[PBEsol] Hf1 O8 Si1 Zr2 (Amm2), on the lattice of HfZr2GeO8: electron effective mass = 0.73 m_0
[PBE] Ba1 O6 Sr1 Ti2 (P4mm): electron effective mass = 0.63 m_0
[SCAN] β-NaHSO4, +1.2% shear strain between [100] and [010]: electron effective mass = 0.54 m_0
[PBEsol] F6 Rb1 Sb1 (R-3), -2.4% biaxial strain in the (10-10) plane: electron effective mass = 0.85 m_0
[PBEsol] Cd5 S4 Se1 (Imm2): electron effective mass = 0.10 m_0
[PBEsol] Bi1 Li2 Nb1 O6 (Fm-3m): electron effective mass = 0.27 m_0
[PBE] C2 K2 Pd1 (P-3m1): electron effective mass = 0.38 m_0
[revTPSS] CaSrHf2O6 (P4/mmm): electron effective mass = 0.48 m_0